First-principles data

Task: estimate the r2SCAN meta-GGA result for a Ga atom (bonded to 4 O; 2.98 Å from the defect) at an O vacancy (charge +2; the missing O was bonded to 3 In and 1 Zn; nearest metals In at 2.1 Å, Zn at 2.2 Å, In at 2.4 Å, In at 2.9 Å and Ga at 3.0 Å) in amorphous InGaZnO4 (remark: not checked against measurements; a learned potential made the glass; without the cell's charged background, about 0.2 eV higher per unit of positive charge; with the core hole its sign may differ).
Answer: ΔE$_{B}$(Ga 1s, initial state) with respect to the pristine-film Ga average 0.02 eV and Ga 1s binding energy shift without final-state effects, relative to the same atom in the absence of the defect 0.05 eV